Crystal & Space group & System & Method & Remark & Result \\
\hline
Ba1 O6 Pb1 Zr2 & Pmm2 & -3% isotropic strain within the (001) plane & mBJ & - & calculated smallest direct gap 4.541 eV \\
Rh2 Sr1 & Fd-3m & - & PET-MAD-S 1.6 (machine-learned potential) & without LO-TO splitting & highest optical phonon frequency at Γ 210 cm^-1 \\
ordered ScIn0.5Ga0.5O3 & R3 & R3 atomic arrangement with 12% mixed pairs & PBEsol & doubtful: it includes the strain energy of another functional's geometry & ΔH_f -2.7 eV/atom \\
K6 O7 Si2 & P21/c & +4.5% isotropic strain within the (100) plane & r2SCAN & - & unit cell dimension a 6.409 angstrom; unit-cell parameter b 9.268 angstrom; lattice constant c 11.37 angstrom; ρ 2.490 g/cm³; mean nearest-neighbor separation 2.052 angstrom; distance from oxygen to the closest atom in its first coordination shell 1.635 angstrom \\